C22H24N4O4Zn [P-1]; HSE06; calculated electronic band gap: 2.45 eV